Calculated properties

GW (G0W0@HSE06) run on ScZnRhO4 (Imma) finished: calculated band-gap energy = 2.97 eV
HSE06 run on L21 Pd2SnY finished: calculated band-gap energy = 0.00 eV [experimental value: band gap 0 eV (D0_3 (BiF3 type), a metal, no gap)]
DSH run on Br3PSr3 (Pm-3m), with the lattice vectors of Ca3PBr3 finished: calculated band-gap energy = 2.45 eV
TPSS run on Cd3Pt (P4/mmm) finished: calculated band-gap energy = 0.00 eV